DFT results

r2SCAN meta-GGA gives CaIr4Zn2Ge2 (Immm, #71) an energy of formation of -0.40 eV per atom. DFT (PBE) gives Hf2ZnB2 (P-6m2, #187) an energy of formation of -0.61 eV per atom. DFT (PBE) predicts that BaLaDyMgS5 (Cmc21, #36) has an energy of formation of -2.00 eV per atom. r2SCAN meta-GGA predicts that HfTi2Ni9 (P4/mmm, #123) has an energy of formation of -0.45 eV per atom.